{"formula": "Si(110), each top Si atom capped by one H, after adsorption of 3.2 H nm⁻²", "case": "reaction H(g) → H(surface), 1.25 nm² surface cell", "xc": "RPBE//r2SCAN+rVV10", "remark": "r2SCAN+rVV10 missed its lab check on metals; a rebuilt layer, which a real surface needn't reach", "mean energy change of the reaction on going from zero to this coverage [eV]": -2.12}
{"formula": "amorphous SiO2 with a methylated surface, used as a model of SiOCH, having 2.8 Si-CH3 and 1.4 OH per square nanometer", "case": "reaction O-H* + SiH3(NSi2H6) → O-SiH3* + disilazane, 1.45 nm² slab cell, gas phase at 10 Pa", "xc": "transition-state theory on r2SCAN+rVV10", "remark": "this method missed its lab check on sticking probabilities; one patch of a glass that a learned potential made; the slab may have a lower form", "log10 of the site-normalized net reaction rate in s⁻¹ at 150 °C, with competing channels neglected": -6.9, "log10 of the site-normalized net reaction rate in s⁻¹ at 250 °C, with competing channels neglected": -5.8, "log10 of the site-normalized net reaction rate in s⁻¹ at 350 °C, with competing channels neglected": -5.1, "log10 of the site-normalized net reaction rate in s⁻¹ at 450 °C, with competing channels neglected": -4.5}
{"formula": "clean (110) surface of molybdenum", "case": "reaction Mo(NtBu)2(NMe2)2 → Mo(NtBu)2(NMe2)* + NMe2* (Mo(NtBu)2(NMe2)2 = bis(tert-butylimido)bis(dimethylamido)molybdenum) at a full inhibitor layer of butanal (bound by butanal → C4H7O* + ½ H2; 5.9 per nm²), 1.54 nm² slab cell, gas phase at 10 Pa", "xc": "transition-state theory on rev-vdW-DF2//r2SCAN+rVV10", "remark": "not checked against measurements; a structure isn't fully relaxed; from a constrained structure, not a true saddle; with estimated vibrations", "Arrhenius activation energy of the reaction from the adsorbed state at 250 °C [eV]": 5.20, "log10 of the rate constant from the adsorbed state in s⁻¹ at 250 °C": -41.6, "log10 of the reactive uptake coefficient at 250 °C": -56.5}
{"formula": "InGaZnO4 (amorphous, quench rate = 270 K/ps)", "case": "O atom (bonded to 2 In, 1 Ga and 1 Zn; 3.70 Å from the defect) at interstitial H (charge -1; as H on metal; nearest metals Ga at 1.6 Å, Zn at 2.3 Å, Zn at 2.5 Å, In at 3.1 Å and Ga at 3.1 Å)", "xc": "r2SCAN meta-GGA", "remark": "not checked against measurements; a learned potential made the glass; usually not the lowest form at this charge; without the cell's charged background, about 0.2 eV higher per unit of positive charge; with the core hole its sign may differ", "O 1s XPS binding energy shift (initial-state approximation) referenced to the mean of all O sites in the defect-free film [eV]": -0.28, "initial-state contribution to the O 1s binding energy shift, referenced to the same atom with no defect present [eV]": -0.18}
{"formula": "a free-standing (111) film of 8 cation layers cut from monoclinic (P21/c) HfO2", "case": "in-plane lattice relaxed, with areas as cut, bare", "xc": "r2SCAN+rVV10", "remark": "this method missed its lab check", "deviation of the cation interplanar spacing d_1,2 from its bulk value (planes indexed from the surface, averaged over the two film surfaces) [%]": 0.4, "deviation of the cation interplanar spacing d_2,3 from its bulk value (planes indexed from the surface, averaged over the two film surfaces) [%]": 0.8, "deviation of the cation interplanar spacing d_3,4 from its bulk value (planes indexed from the surface, averaged over the two film surfaces) [%]": 0.8, "deviation of the cation interplanar spacing d_4,5 from its bulk value (planes indexed from the surface, averaged over the two film surfaces) [%]": 0.7}
{"formula": "individual chlorine atom on otherwise adsorbate-free NiSi(010) (Pnma indexing, smallest lattice constant b)", "xc": "r2SCAN+rVV10", "remark": "probably depends on the cell's size; the thin slab distorts; the surface is metastable, as it has a lower form", "shortest interatomic distance to Si at the top of the lowest hopping barrier [Å]": 2.30, "vertical distance above the clean surface's outermost atom at the saddle of the minimum-barrier hop [Å]": 1.75, "Bader charge in the transition state (TS) of the easiest hop [e]": -0.69, "absolute Hirshfeld spin moment of the adatom at the saddle point of the easiest hop [μ_B]": 0.00}
{"formula": "Ta substitutional at the W site of freestanding single-layer 2H-WTe2", "xc": "HSE06 hybrid DFT", "remark": "such values missed their lab check", "charge-state transition level (0/-1) referenced to the VBM [eV]": 0.44, "charge-state transition level (0/-1) under the CBM [eV]": 1.08, "charge-state transition energy E(0/-1) on the absolute vacuum scale [eV]": -4.55}
{"formula": "CH3CH2CH3(a) → CH3CH2CH2(a) + H(a) on HfN(100)-Hf/N", "xc": "optB88-vdW//rev-vdW-DF2", "remark": "the same calculation in rev-vdW-DF2 missed its lab check; the program warned about an electronic state", "intrinsic activation energy of the surface step, from the adsorbed reactant [eV]": 1.27, "apparent activation barrier, referenced to the gas-phase reactant [eV]": 0.79}
{"formula": "reaction Ru(C6H6)(chd)* → Ru(cyclo[CH2CHCHCHCHCH])(C6H6)* + H* on Ru(0001) precovered with 1.3 chd per nm²", "case": "1.59 nm² cell, chd: 1,3-cyclohexadiene", "xc": "rev-vdW-DF2", "remark": "this method missed its lab check on clean surfaces' barriers; the search may have missed a lower arrangement of the layer", "intrinsic activation energy of the surface step, from the adsorbed reactant [eV]": 0.97, "ETS(covered) − ETS(clean), both relative to the gas phase [eV]": 0.25}
{"formula": "beta-Si3N4", "sg": "P63/m, no. 176", "case": "substitutional As on the N site (As_N), charge +1, spin 1/2, on the N site with 3 Si at a mean 1.73 Å, about C3h symmetry, nucleus: N with 3 Si at 1.73 Å, 5.77 Å from the atom with the most spin, mean of 2 alike", "xc": "DD-PBE0 on HSE06 geometries", "remark": "this charge is never the stable one", "isotropic ¹⁴N hfcc [MHz]": 0.56, "axial part b of the ¹⁴N hyperfine interaction (A∥ = a_iso + 2b) [MHz]": 0.32, "¹⁴N nuclear quadrupole coupling constant [MHz]": -2.24, "spin density integrated over the atom's Voronoi cell [electrons]": 0.005}
{"formula": "gaseous IrO2I", "case": "name: iododioxoiridium", "xc": "B2GP-PLYP-D3(BJ)//ωB97X-D3(BJ)", "remark": "not checked against measurements", "vertical IE [eV]": 9.54, "adiabatic ionization potential [eV]": 9.54, "EA (adiabatic) [eV]": 2.29}
{"formula": "single Ru adatom on a coherently strained Ni bilayer on a substrate of Cu(111)", "xc": "DFT (PBEsol)", "remark": "not checked against measurements; the added element's arrangement is assumed", "lowest hopping diffusion barrier [eV]": 0.117}
{"formula": "C-type (bixbyite) In2O3(111) without adsorbates", "case": "C atom (in C2H5S; bonded to 2 H, C and S) of reacted EtSH (split into C2H5S (on In) and H (on O)), 0.56 nm⁻² coverage", "xc": "HSE06 ΔSCF on r2SCAN+rVV10 geometries", "remark": "its lab check passed, but had no case like this; other products may be lower", "BE(C 1s) relative to E_vac of the surface prior to adsorption (single-line experimental calibration) [eV]": 290.52}
{"formula": "AlN(10-10), with one NH2 on each top Al and one H on each top N", "case": "band of the antisymmetric C-H stretch of CH3 bonded to N (mixed with the C-H stretch of CH3 bonded to N; the lower in wavenumber of 2 such; 5 modes per cell) at the reacting site after the step N-H* + Hf(NMe2)4 → N-Hf(NMe2)3* + HNMe2, 0.9 nm² cell", "xc": "r2SCAN+rVV10", "remark": "not checked against measurements; noisy force constants; the product may have lower forms", "out-of-plane IR intensity per cell [km/mol]": 62}
{"formula": "α-PbO2-type TiO2 with 2 Sc and 1 W both substituting for Ti per 8 formula units", "case": "most stable configuration found, fully relaxed cell", "xc": "r2SCAN+rVV10", "remark": "this method missed its lab check; these methods wrongly put other TiO2 phases below rutile; the α-PbO2-type cell's phonons weren't tested", "total energy with respect to the rutile phase [meV per formula unit]": -65.1}
{"formula": "uncovered W(110) vs. NH2/NH-terminated amorphous Si3N4 (4.3 and 4.3 per nm² respectively)", "case": "initial uptake of dicarbonyl(methylcyclopentadienyl)(nitrosyl)molybdenum after the inhibitor aniline (100 Pa; a full layer wherever it stays), precursor pressure of 10 Pa", "xc": "transition-state theory on optB88-vdW//r2SCAN+rVV10 (no better than guessing on published processes)", "remark": "r2SCAN+rVV10 missed its lab check on sticking probabilities; first steps on ideal surfaces, not a film's selectivity; one patch of a glass that a learned potential made; the slab has a lower form; this approach missed its lab check on selectivity; uptake on W(110) may be too high", "log10[uptake rate on W(110) / uptake rate on Si3N4] at 150 °C": 9.8, "log10[uptake rate on W(110) / uptake rate on Si3N4] at 250 °C": 9.0, "log10[uptake rate on W(110) / uptake rate on Si3N4] at 350 °C": 8.4}